Computed values

4H-SiC, As_Si–H_i center, quasi-cubic (k) Si site, total magnetic moment 0 μB for q = +2 and 1 μB for q = +1, metastable configuration for q = +2 by HSE06 + one-dimensional multiphonon theory (remark: one charge is never the lowest (negative U); the pair isn't bound at some charges; the carrier changes its orbital on the way; one vibration describes it poorly; such values missed their lab check badly, and real capture can be far faster) -> σp (direct multiphonon, 300 K, q = +1) 3.5e-19 cm², σp (direct multiphonon, 150 K, q = +1) 6e-20 cm², σp (direct multiphonon, 450 K, q = +1) 7.8e-19 cm², direct multiphonon rate coefficient for hole capture at room temperature into the defect with initial charge q = +1 3.2e-12 cm³/s, activation energy of the hole capture cross section near 300 K for charge state +1 0.06 eV
β-Si3N4 (P63/m), Al on Si's site next to O on N's site, on the N site with 3 Si neighbours at a mean 1.73 Å, net spin 0 μB at charge 0 and 1 μB at charge -1 by HSE06 + one-dimensional multiphonon theory (remark: one charge is never the lowest (negative U); one vibration describes it poorly; other routes probably dominate; such values missed their lab check badly, and real capture can be far faster) -> σp (direct multiphonon, 300 K, q = -1) 1.2e-23 cm², σp (direct multiphonon, 150 K, q = -1) 5e-24 cm², σp (direct multiphonon, 450 K, q = -1) 4.2e-23 cm², direct multiphonon rate coefficient for hole capture at room temperature into the defect with initial charge q = -1 1.3e-16 cm³/s, activation energy of the hole capture cross section near 300 K for charge state -1 0.06 eV
HfZrO4 (Pc), Si_Hf–V_O center, O position, neighbour shell 2 Hf + 1 Zr averaging 2.11 Å, spin moment 1 μB at q = +1, 0 μB at q = 0, metastable at q = +1 by DD-r²SCAN + one-dimensional multiphonon theory with HSE06 coupling (remark: it has rearranged away from the named sites; one charge is never the lowest (negative U); other routes probably dominate; depends on where the coupling is taken; such values missed their lab check badly, and real capture can be far faster) -> direct MPE electron capture cross section at room temperature (initial charge +1) 1.1e-18 cm²
monoclinic HfO2 (P21/c), Ti on Hf's site next to a vacancy of O, on the O site with 3 Hf neighbours at a mean 2.08 Å, net spin 2 μB at charge 0 and 1 μB at charge -1, in a metastable form at charge -1 by DD-r²SCAN + one-dimensional multiphonon theory with HSE06 coupling (remark: such values missed their lab check badly, and real capture can be far faster) -> direct MPE electron capture cross section at room temperature (initial charge 0) 6.9e-18 cm²